CsTa2WTe2S4(100) slab [Amm2]; r2SCAN; Ead (intact H2, r2SCAN) -0.07 eV
ScMg2Rh2 [I4/mmm]; r2SCAN; G 52 GPa; tensile modulus 132 GPa
Mg8Zn8Sn8Ge8AsN31 [P1]; HSE06; calculated band gap including spin-orbit coupling 2.04 eV
ReN2H(10-13) slab [P6_3mc]; r²SCAN+rVV10; surface energy σ 2.22 J/m²
Mn5O8 [Pmn21]; r²SCAN+U; net spin moment 0.69 Bohr magnetons per atom
Ir2Sn3 [P63/mmc]; r2SCAN; mass density 11.90 g/cm3; formation energy with respect to competing phases 21 meV per atom; cohesive energy Ec 5.03 eV per atom; DOS at the Fermi level 0.32 per eV per atom
BaInCl [R-3m]; r²SCAN+rVV10; area-weighted mean surface energy from the Wulff construction 0.42 J/m²; Wulff area fraction of the main facet family 43 %; Wulff shape flatness 2.16; equilibrium crystal shape (ECS) elongation 1; sphericity (Wulff construction) 0.84; formation energy of a 5 nm nanoparticle -1.616 eV per atom
Zr2MoC3(10-12) slab [P6_3/mmc]; r2SCAN; surface energy σ 2.34 J/m²
PtGaSi [F-43m], (211) surface; r2SCAN; surface energy σ 1.28 J/m²
K3Au [Cmcm]; r²SCAN+rVV10; net spin moment 0.00 Bohr magnetons per atom
Hf2MoAl3 [R-3m]; r2SCAN; 300 K resistivity of 8-nm-wide square nanowires calculated with the r²SCAN functional 32.6 micro-ohm cm
BeCrO4 [I-4]; HSE06; calculated min. direct gap 4.09 eV
VRu2Ir2 [C2/c]; r2SCAN; charge-current spin polarization Pj (majority spin positive) 0.00 %; minimum plasma frequency over all directions 3.75 eV; largest plasma energy ħω_p along any direction 5.05 eV; bulk resistivity times mean free path, ρ0λ 9.5 10⁻¹⁶ Ω m²; resistivity × electron MFP, best axis 7.0 10⁻¹⁶ Ω m²; resistivity times electron mean free path along the axis where the product is largest 13.0 10⁻¹⁶ Ω m²
Fr5SbTe4 [P1]; r²SCAN+D4; mass density 4.79 g/cm3; formation energy with respect to competing phases 77 meV per atom
Sr12Bi11Cu12CmS36 [Pm]; r2SCAN (remark: the magnetic order is undecided); largest local moment 6.66 Bohr magnetons; μ0M 0.05 T; E(lowest non-FM order) − E(FM) 0.0 meV per magnetic atom
CdAsSe2Br [C2/m]; r²SCAN+rVV10; bulk modulus K 31 GPa
ordered WTe0.5Se1.5 [P-6m2]; HSE06; calculated energy gap 1.08 eV
SrNd2Os3Si9(313) slab [Fmm2]; r2SCAN; surface energy σ 1.44 J/m²
LaIr3B2 [P6/mmm], (10-11) surface; r²SCAN+rVV10; surface energy σ 1.87 J/m²
MnNbO5 [P4/n]; r²SCAN+rVV10; mass density 4.35 g/cm3; formation energy with respect to competing phases 193 meV per atom; cohesive energy Ec 5.66 eV per atom
Tl2BaO2 [R-3m]; rev-vdW-DF2; average volume per atom 22.8 A^3/atom
BeAl2SnN4 [Cm]; r2SCAN; G 116 GPa; tensile modulus 288 GPa
KLaF4 [I4_1/amd]; r2SCAN; G 27 GPa; tensile modulus 69 GPa
Pd3Sn2S2 [R-3m]; r2SCAN; formation energy per atom -0.43 eV per atom
Mg2SnSe3 [C2/c]; DD-r²SCANH with spin-orbit coupling; calculated energy gap 1.33 eV
V2OF8 [Cc]; r²SCAN+U+rVV10; formation energy with respect to competing phases 7 meV per atom
Ca3SbBO3 [P6_3/mmc]; r2SCAN; G 46 GPa; tensile modulus 112 GPa
Zr6AlTe [Cmcm]; r2SCAN; area-weighted mean surface energy from the Wulff construction 1.29 J/m²; Wulff area fraction of the main facet family 32 %; Wulff shape flatness 1.42; equilibrium crystal shape (ECS) elongation 1.01; sphericity (Wulff construction) 0.91; formation energy of a 5 nm nanoparticle -0.144 eV per atom
ordered Na0.4Li0.6FeO2(100) slab [Pmmn]; r²SCAN+U+rVV10; surface energy σ 0.70 J/m²
YMn3O5 [P6_3/mmc]; r2SCAN; mass density 4.80 g/cm3; formation energy with respect to competing phases 25 meV per atom; cohesive energy Ec 5.62 eV per atom
Cs6SiTeF8 [Fm-3m], gap: G0W0; the Bethe-Salpeter equation (on r²SCAN's bands, from G0W0's gap); calculated excitation energy of the lowest bright exciton (using the G0W0 quasiparticle gap) 4.35 eV
K6O(SO4)2 [Fm-3m], (331) surface; r2SCAN (remark: perhaps lowered by a distortion); surface energy σ 0.24 J/m²